Task: estimate the transition-state theory on r2SCAN+rVV10 (no better than guessing on published processes) result for the initial uptake of WCl5 with no inhibitor on clean W(110) surface versus an a-HfO2 surface with 6.7 OH groups per nm² (at 10 Pa precursor) (remark: this method missed its lab check on sticking probabilities; first steps on ideal surfaces, not a film's selectivity; one patch of a glass that a learned potential made; this approach missed its lab check on selectivity; uptake on HfO2 may be too high; uptake on W(110) may be too high).
Answer: base-10 logarithm of the uptake rate on W(110) relative to HfO2 at 250 °C 0.0, base-10 logarithm of the uptake rate on W(110) relative to HfO2 at 400 °C 0.0 and base-10 logarithm of the uptake rate on W(110) relative to HfO2 at 550 °C 0.0